Ba3Ti2O7 (Imm2), (010) plane strained biaxially by -3% by LDA+U -> electron effective mass 0.65 electron masses